Formula, Symmetry, System, Method, Median speed of heat-carrying phonons along the lowest-κ direction [km/s], Median lifetime of phonons carrying heat along the worst-conducting direction [ps]
orthorhombic Al5Sb3Te3, #25, at 600 K, r2SCAN+rVV10, 1.2, 16